First-principles data

Q: What does GW (G₀W₀@r²SCAN) give for BiLi3O4 (space group I-43m)?
A: The computed band gap is 3.37 eV.

Task: estimate the GGA-PBEsol result for In4PSb3 (space group R3m).
Answer: heat of formation -0.07 eV/atom